DFT results

r2SCAN run on low-density amorphous structure of InGaZnO4 at 4.75 grams per cubic centimetre, O atom (bonded to 1 In and 2 Ga; 3.73 Å from the defect) at an O vacancy holding two H (charge 0; as two H on metals; the missing O was bonded to 2 In, 1 Ga and 1 Zn; nearest metals In at 2.0 Å, Ga at 2.3 Å, In at 2.5 Å, Zn at 2.5 Å and Zn at 3.4 Å) (remark: such values missed their lab check; a learned potential made the glass) finished: ¹⁷O quadrupole coupling C_Q (eQV_zz/h) = 4.90 MHz, EFG asymmetry parameter η = 0.40